Crystal	System	Theory	Result
low quartz (silica)	C–C complex (C_Si–C_Si), charge +1, spin 1/2, about C1 symmetry, nucleus: Si with 4 O at 1.61 Å, 4.11 Å from the atom with the most spin	r²SCAN on HSE06 geometries	integrated spin magnetization in the atom's Voronoi volume 0.001 electrons
TaHBr4 on Al-terminated Al3Ta(110)	-	rev-vdW-DF2	Bader charge on the adsorbate (net) -2.08 e; Δφ on adsorption at 1.4 nm² per adsorbate 0.95 eV; ω_max of the adsorbate (harmonic) 1519 cm-1